Simulation summary

ScGa (space group Cmcm)
functional: r2SCAN meta-GGA
scandium 3d occupation number per atom: 1.7
occupied Sc 3d band center relative to the Fermi level: -1.40 eV
gallium 4s occupation number per atom: 1.1
occupied Ga 4s band center relative to the Fermi level: -6.41 eV
gallium 4p occupation number per atom: 2.6
occupied Ga 4p band center relative to the Fermi level: -2.20 eV